DFT results

When the (100) surface of MgSc2Sn2 [P4/mbm] (11.1 Å film) is calculated with HSE06, the workfunction is 3.34 eV.
We ran HSE06 on the (0001) surface of Fe3Pt [P63/mmc] (10.6 Å film) and found that its workfunction is 4.95 eV.
We ran vdW-DF3-opt1 on a (11-20)-oriented La3N2S surface [P-3m1, #164] (3.8 Å thick film) and found that its workfunction is 2.66 eV.
We ran r²SCAN on a (001)-oriented PtNiZn3 surface [C2/c, #15] (6.4 Å thick film) and found that its workfunction is 4.81 eV.
When a (100)-oriented V5Mo surface [Cmmm, #65] (8.5 Å thick film) is calculated with LDA, the workfunction is 4.90 eV.
When a (11-20)-oriented SrPdSb surface [P-6m2, #187] (6.8 Å thick film) is calculated with r²SCAN, the workfunction is 3.84 eV.
When a (10-10)-oriented TiRhGe surface [P63/mmc, #194] (11.2 Å thick film) is calculated with r2SCAN+D3(BJ), the workfunction is 4.89 eV.
When the (100) surface of YRu2Ge2 [I4/mmm] (8.4 Å film) is calculated with HSE06, the workfunction is 4.42 eV.